DFT results

Crystal; Case; Method; Remark; Isotropic component of the aluminum-27 hyperfine interaction [MHz]; Axial part b of the aluminum-27 hyperfine interaction (A∥ = A_iso + 2b) [MHz]
2H-aluminum nitride; calcium–hafnium defect pair (CaAl–HfAl), charge +1, spin 1/2, about C1 symmetry, nucleus: Al with 4 N at 1.85 to 1.90 Å, 1.9 Å from the atom with the most spin, the lower in isotropic coupling's size of 2 such; DFT-HSE06; the isotropic part lacks core polarization; -27.2; 0.77
theta-alumina; hafnium–nitrogen defect pair (HfAl–NO), charge -1, spin 1/2, on the Al site with 6 O at a mean 1.93 Å and the O site with 4 Al at a mean 1.93 Å, about Cs symmetry, nucleus: Al with 4 O at 1.75 to 1.80 Å, 2.98 Å from the atom with the most spin, mean of 2 alike; r2SCAN on HSE06 geometries; the isotropic part lacks core polarization; 35.8; 7.75